Simulation summary

| compound | space group | system | theory | remark | result |
|---|---|---|---|---|---|
| gas-phase reaction RuCp2 + SiCl(OSiH3)3 → RuCpCl + Si(OSiH3)3(cyclo[CHCHCHCHCH]) | - | second reactant: a molecular model of a chloride; surface modeled: silica | transition-state theory with Eckart tunneling on PW6B95-D3(BJ)//ωB97X-D3(BJ) | not checked against measurements | log₁₀[k$_{∞}$(100 °C)/(cm³ molec⁻¹ s⁻¹)] -46.9; log₁₀[k$_{∞}$(200 °C)/(cm³ molec⁻¹ s⁻¹)] -40.5; log₁₀[k$_{∞}$(300 °C)/(cm³ molec⁻¹ s⁻¹)] -36.3; log₁₀[k$_{∞}$(400 °C)/(cm³ molec⁻¹ s⁻¹)] -33.3 |
| the Σ3 (22-1)/(001)[1-10] asymmetric tilt grain boundary in bcc W | - | - | PBEsol | the same calculation in r2SCAN missed its lab check | GBE (grain boundary energy) 1.686 J/m^2 |
| D022 niobium trialuminide | I4/mmm | D022 structure | RPBE + Boltzmann transport | the same calculation in r2SCAN missed its lab check | phonon-limited electrical resistivity along a at 673 K 69.6 μΩ·cm; phonon-limited electrical resistivity along c at 673 K 41.4 μΩ·cm; ρ$_{ph}$,avg at 673 K (average over directions) 56.7 μΩ·cm |
| missing O atom near the interface of amorphous Al$_{2}$O$_{3}$ with amorphous In$_{3}$GaZn$_{2}$O$_{8}$ | - | 0.4 Å into the amorphous Al2O3 from interface 2, at a site bonded to 2 Al + 2 Zn | HSE06 | one site in one model | total spin magnetic moment (q = 0) 0.00 Bohr magnetons; shortest Zn-Zn distance across the vacancy in charge state 0 2.57 Å |